## CH₂CHOH* on Rh(111)
r²SCAN+rVV10//rev-vdW-DF2 results
remark: the same calculation in rev-vdW-DF2 missed its lab check on binding energies; the slab's lower magnetic state isn't used
free energy of adsorption with harmonic vibrational contributions at 200 °C and 10 Pa: -0.29 eV
free energy of adsorption with harmonic vibrational contributions at 300 °C and 10 Pa: -0.01 eV
free energy of adsorption with harmonic vibrational contributions at 400 °C and 10 Pa: 0.26 eV

## silicon (100) surface, 2×1 dimer reconstruction, with one hydrogen atom on each dimer atom, dimethylbis(methylcyclopentadienyl)hafnium adsorbed, 1.18 nm² supercell
transition-state theory on optB88-vdW//r²SCAN+rVV10 results
remark: not checked against measurements; crowded by its periodic images
Arrhenius E_des for intact molecular desorption at 250 °C: 0.71 eV
decadic logarithm of the molecular desorption rate constant in s⁻¹ at 150 °C: 9.1
decadic logarithm of the molecular desorption rate constant in s⁻¹ at 250 °C: 10.7
decadic logarithm of the molecular desorption rate constant in s⁻¹ at 350 °C: 11.8
decadic logarithm of the molecular desorption rate constant in s⁻¹ at 450 °C: 12.5

## Si₃N₄ with an overlayer of SiO₂ (model 2), Si atom (bonded to 4 N at 1.68 to 1.76 Å; 5.5 Å into the amorphous Si3N4 from the interface) in a stack
HSE06 results
remark: one small model of the interface
q_Si (IAO, ground state): 1.51 e

## bare (0001)-oriented ruthenium surface, reacted SiHMe3 (split into C3H9Si (on Ru) and H (on Ru)), surface coverage 0.99 nm⁻²
r²SCAN on r²SCAN+rVV10 geometries results
remark: other products may be lower
post-adsorption work function φ: 4.29 eV

## Si₂₇C₁₈O₄₅H₅₄ model of porous organosilicate glass (SiCOH) with two methyls for every three silicon atoms, reaction Si-CH3 + H2O → Si-OH + CH4 of one molecule with one Si-CH3 bond, lowest of all such bonds tested
r²SCAN on r²SCAN+rVV10 geometries results
remark: barely checked against measurements; the glass is a bond-switching model; probably about 0.2 eV too low, to judge by coupled cluster on molecules; includes a lasting rearrangement of the glass
saddle-point energy (isolated molecule + pristine glass taken as zero): 1.70 eV

## solid Co(C15H27Si)(C6H10) (C15H27Si has SMILES Cc1c(C)c([Si](C)(C)C(C)(C)C)[c-](C)c1C, C6H10 has SMILES C=C(C)C(=C)C), molecular crystal, SG P1̄, 2 f.u./primitive cell, hypothetical packing modeled on the Rh analog
rev-vdW-DF2 results
remark: this method missed its lab check on differences between like compounds; this functional's sublimation energies depend on the pseudopotentials
E_sub (no ZPE or thermal corrections): 125.4 kJ mol⁻¹
Δ_subH at 298 K (approximated by static Δ_subE − 2RT): 120.5 kJ mol⁻¹
ΔE (crystal → unrelaxed gas-phase molecules): 128.0 kJ mol⁻¹
monomer relaxation energy E(optimized) − E(crystal geometry): -2.6 kJ mol⁻¹

## gas-phase dissociation EtSH → C2H5 + SH, parent molecule: ethanethiol
r²SCAN-D4//ωB97X-D3(BJ) results
remark: not checked against measurements
BDE at 0 K: 2.88 eV

## bare alpha-Al₂O₃ (0001), surface Al atom (bonded to 3 O, and to F of the adsorbate; 0.7 Å above the adsorbate-free surface's top heavy atom) beside reacted NF3 (split into NO (with O from the slab, with no bond to the surface) and 3 × F (on Al)), surface coverage 0.73 nm⁻²
HSE06 ΔSCF on r²SCAN+rVV10 geometries results
remark: its lab check passed, but had no case like this; other products may be lower
ΔE_B(Al 2p3/2) relative to the substrate line: 0.36 eV

## reaction IrO(OH)₂(g) + e⁻ → IrO(OH)⁺(g) + OH⁻(g) + e⁻
CCSD(T)//ωB97X-D3(BJ) results
remark: not checked against measurements
thermochemical threshold E_th(0 K): 10.72 eV

## tantalum nitride (TaN) (No. 187), Co solute, rich limits from the elemental reference phases or the onset of spontaneous vacancy formation, neglecting secondary compound phases
r2SCAN results
remark: this method missed its lab check
Q (V_Ta mechanism, equilibrium, Ta-rich, from the most stable site): 5.98 eV
Q (V_Ta mechanism, equilibrium, N-rich, from the most stable site): 3.33 eV

## gaseous VMe⁻, quartet, anion of: methylvanadium
ωB97X-D3(BJ) results
V–C distance: 2.149 angstrom

## antiparallel SnS₂/H-MoTe₂ heterobilayer with AbA BaC stacking (SnS₂ on top), sites labeled bottom to top, uppercase for anions and lowercase for cations, strained to the same lattice parameter
rev-vdW-DF2 results
remark: not checked against measurements; rough, as the gap is nearly or fully closed
out-of-plane potential difference (top minus bottom, in vacuum): -236.8 mV
interlayer shear frequency ω_S in the rigid-layer model: 19.8 1/cm
rigid-layer breathing mode frequency: 30.8 1/cm